Computed values

PBEsol gives Cu2Ga2SiGeSe8 (C2) a volume per atom of 22.9 Å3/atom.

LDA gives niobium tin platinum sulfide (NbSnPtS6) (P3m1) (at p = 2 GPa) a volume per atom of 18.2 Å3/atom.

optB88-vdW gives barium bismuth arsenide (Ba3BiAs4) (Immm) (+2.25% [001] uniaxial strain) a volume per atom of 35.2 Å3/atom.

PET-MAD-S 1.6 (machine-learned potential) predicts that scandium titanium nitride (ScTi5N6) (C2/m) (at p = 8 GPa) has a volume per atom of 9.5 Å3/atom.

HSE03 gives Ru3Pt (Imm2) a volume per atom of 13.7 Å3/atom.

PBEsol predicts that titanium iridium oxide (TiIrO3) (R3c) has a volume per atom of 10.6 Å3/atom.

r2SCAN+rVV10 predicts that Fe3Al4 intermetallic (I4/mmm) has a volume per atom of 12.9 Å3/atom.

PET-OMat-S (machine-learned potential) predicts that YCoC (P42/mmc) has a volume per atom of 15.1 Å3/atom.